* Cu3SbS4 in Pmn21, Cd substituting for Sb, 1 in 4: r2SCAN lattice parameter a 7.529 angstrom, lattice parameter b 6.524 angstrom, unit-cell edge length c 6.278 angstrom, doped-site bond distance d$_{avg}$, averaged over the 4 nearest neighbours 2.507 angstrom, change in cell volume per atom -0.407 %
* Sb$_{3}$AsTe$_{3}$ in C2/m, #12, neutral vacancy on the tellurium sublattice (site 1 of 3), 42-atom cell, from the pure elements: HSE06+D3(BJ) (remark: doubtful: it includes the strain energy of another functional's geometry) energy of formation 2.18 eV
* TaMn(110) in Pm-3m, #221, 6.4 Å film: optB88-vdW (remark: doubtful: it includes the strain energy of another functional's geometry) surface energy 3.19 J/m2
* Y2Ir3CoGa4 in P-4m2: HSE06 DOS within ~0.4 eV of E$_{F}$ 0.363 states/eV per atom
* Sr$_{2}$LaFe$_{3}$O$_{9}$ in P-3m1, #164: PBEsol+DMFT largest screened d-shell local moment in the paramagnetic phase 3.979 μ_B, instantaneous d-shell moment (maximum over sites) 4.106 μ_B
* Ca$_{2}$Nb$_{2}$O$_{7}$ in C2/m, #12: r2SCAN lattice parameter a 6.792 angstrom, lattice parameter b 9.643 angstrom, unit-cell edge length c 5.472 angstrom
* Y$_{3}$Cu$_{7}$Zn$_{2}$ in C2/m, #12, neutral vacancy on the yttrium sublattice (16-fold site), 36-atom cell, from the pure elements: vdW-DF3-opt1 (remark: doubtful: it includes the strain energy of another functional's geometry) energy of formation 1.78 eV
* La3GeS2 in P-3m1, (11-20) surface, 6.4 Å film: PBEsol calculated E$_{gap}$ 0.00 eV